DFT results

| Crystal | Symmetry | System | Method | Remark | Result |
|---|---|---|---|---|---|
| Nb$_2$Nd$_4$Na$_2$K$_2$O$_{13}$ | C2/c | - | r2SCAN | 4f moments left out | magnetic moment 0.0 μ_B/atom |
| ThNiN$_2$ | P4/mmm | - | r2SCAN | - | magnetic moment 0.0 μ_B/atom |
| Co$_2$SiP | P2$_1$/m | - | r2SCAN | - | elastic modulus 341 GPa |
| IrSiTe | Fdd2 | - | r2SCAN+rVV10 | - | crystallographic density D$_x$ 9.99 g cm⁻³; E$_{hull}$ (compound itself excluded from the hull) 60 meV atom⁻¹; atomization energy per atom 5.46 eV atom⁻¹ |
| TiTaAl2 | I4/mmm | - | PBEsol | - | magnetic moment 0.0 μ_B/atom |
| La$_3$KTe$_4$ | R-3m | (0001) facet | r2SCAN+rVV10 | - | surface energy σ 0.5 J/m2 |
| FeNi$_{12}$O$_{13}$ | I4/m | - | r2SCAN+U | - | maximum local magnetic moment 3.42 μB; volume magnetization μ$_{0M}$ 0.00 T; E(lowest non-FM order) − E(FM) -104 meV per magnetic atom |
| AgPt2O4 | R-3m | (0001) surface | r2SCAN+rVV10 | - | surface energy σ 0.3 J/m2 |
| Ti12Ga4Sn3C8 | R3m | (0001) surface | PBEsol | - | surface energy σ 0.7 J/m2 |
| ZnCd$_5$O$_6$ | C2/m | - | HSE06 | - | cell volume per atom 12 Å^3/atom |
| ScS$_2$H | P3m1 | - | r2SCAN | - | ΔH$_f$ -1.4 eV atom⁻¹ |
| ZnIr$_2$Os$_3$Si$_4$ | R-3m | compare: mixture | RPBE | - | V$_0$ (RPBE) 13.34 Å^3/atom; RPBE formation energy -0.319 eV atom⁻¹ |